Computed values

SiGe$_{3}$N$_{4}$O$_{2}$ [P1, No. 1]; LDA; volume: 12.8 Å³ per atom
hafnium tin selenide HfSn$_{2}$Se$_{6}$, 2D slab; LDA; electron affinity: 5.82 eV
hafnium zirconium titanium nitride HfZr$_{2}$TiN$_{4}$ [P4/mmm, No. 123], neutral vacancy on the Zr sublattice, supercell of 32 atoms; r2SCAN; mean outward shift of the defect site's first shell of neighbours: 0.034 Å; largest shift of a host atom: 0.112 Å
W$_{4}$Se$_{7}$Te [P3m1, No. 156], neutral vacancy on the W sublattice (site 2 of 4), supercell of 36 atoms; PBE+D3(BJ) (remark: doubtful); net spin moment of the cell: 0.232 μB; largest spin moment on one atom: 0.055 μB
BiSnSbTe$_{4}$ [R3m, No. 160]; r2SCAN; hole mass (harmonic mean over directions): 0.069 m_e
GeSc2SeTe3, neutral Se vacancy in a sheet, 28-atom cell; LDA (remark: doubtful); work function: 4.79 eV
ThCr2Si2-type BaRu2As2 [I4/mmm], (101) surface, 11.8 Å film; r2SCAN; work function: 4.22 eV
modderite (CoAs); r2SCAN+rVV10; density of states within about 0.4 eV of the Fermi level: 0.433 states/eV per atom; spin polarisation near the Fermi level: 23.85 %; largest spin moment on one atom: 0.367 μB
WZrS$_{2}$Se$_{2}$ [P3m1, No. 156], substitutional Cl impurity at the S site (next to 3 Zr), doped with 25% chlorine; PBE+D3(BJ); density of states within about 0.4 eV of the Fermi level: 0.325 states/eV per atom
vanadium manganese nitride VMnN [I4$_{1}$md, No. 109]; LDA (remark: doubtful); density of states within about 0.2 eV of the Fermi level: 0.730 states/eV per atom; spin polarisation near the Fermi level: -12.47 %
Sb$_{2}$Se$_{3}$ [Pnma, No. 62], 2D slab, 2-layer slab; RPBE+D3; theoretical band gap: 0.83 eV [measured: bulk Sb2Se3 (orthorhombic, Pnma): band gap = 1.2 eV (0 K, approximate)]
GeSi$_{2}$N$_{4}$(010) surface [P2$_{1}$/m, No. 11], 4.4 Å thin film; HSE06@PBE; theoretical band gap: 1.94 eV
TaSiC$_{2}$ [P3m1, No. 156], at a (0001) biaxial strain of +4.5%, indices referred to the ordered structure's axes; PBE; density of states within about 0.4 eV of the Fermi level: 0.413 states/eV per atom
Ni-Bi compound NiBi$_{2}$ [C2/m, No. 12], (001) slab, 21.8 Å thin film; PBE; mean distance to the nearest neighbour: 2.685 Å; distance between the film's outermost nuclei: 19.70 Å; shortest distance between two atoms: 2.576 Å
magnesium zinc selenide MgZnSe$_{2}$ [P6$_{3}$mc, No. 186], (10-10) slab, 7.2 Å thin film; LDA (remark: doubtful: it includes the strain energy of another functional's geometry); surface energy: 0.49 J/m²
gallium fluoride GaF$_{3}$ [R-3c, No. 167], neutral vacancy on the Ga sublattice, supercell of 32 atoms; PBE (remark: doubtful); net spin moment of the cell: 3 μB
hafnium zirconium nitride Hf$_{3}$ZrN$_{4}$ [R-3m, No. 166], (11-20) slab, 4.8 Å thin film; PET-OMat-S (machine-learned potential); surface energy: 2.42 J/m²
Ni-Fe compound NiFe [P4mm, No. 99], (110) slab, 7.1 Å thin film; MACE-MPA-0 (machine-learned potential); surface energy: 2.46 J/m²
Ga$_{3}$InAs$_{2}$P$_{2}$ [Pm, No. 6], neutral Ga-on-In antisite defect (next to 4 As), supercell of 32 atoms; HSE06; theoretical widest gap near the Fermi level: 1.482 eV; theoretical gap between filled and empty levels: 1.482 eV
indium gallium sulfide InGaS$_{2}$ [R3m, No. 160], 2D slab, 2-layer slab; PBEsol+D3 (remark: doubtful); electron affinity: 4.17 eV
yttrium scandium aluminum nitride Y$_{3}$Sc$_{2}$AlN$_{6}$ [P3m1, No. 156], neutral vacancy on the N sublattice (site 1 of 6), supercell of 36 atoms; r2SCAN; mean outward shift of the defect site's first shell of neighbours: 0.135 Å; largest shift of a host atom: 0.210 Å
Pb4SO3, sheet; PBEsol (remark: doubtful: it includes the strain energy of another functional's geometry); energy of mixing from PbO and PbS as such sheets: 128.2 meV/atom
Au2WS4 [P-42m], sheet, 3 layers; PBE+D3(BJ); electron affinity: 4.26 eV
orthorhombic ZnCl$_{2}$(010) surface, 11.7 Å thin film; PBEsol; mean distance to the nearest neighbour: 2.221 Å; distance between the film's outermost nuclei: 10.42 Å; shortest distance between two atoms: 2.098 Å